First-principles data

Q: What does r²SCAN+U give for orthorhombic Co2FeSbO6 (#33)?
A: The enthalpy of formation is -1.53 eV atom⁻¹.

Q: What does r²SCAN give for Ba2GdRuO5N (I4mm)?
A: The calculated E_gap is 0.22 eV.

Task: estimate the r²SCAN result for tetragonal Sr2Y2CP2 (#99).
Answer: enthalpy of formation -1.09 eV atom⁻¹

Q: What does r²SCAN give for orthorhombic Co2Ni4N (#65)?
A: The magnetization M is 0.00 μB per atom.